Calculated properties

rhombohedral GaTe in #166 (+0.75% axial strain in the [11-20] direction) was studied in rVV10, where its computed energy band gap equals 0.00 eV. Measurements on unstrained GaTe (layered, C2/m) find a band gap of 1.66 eV (300 K). trigonal V3MoS5Se3 in #156 was studied in PBEsol+DMFT, where its computed energy band gap equals 0.00 eV.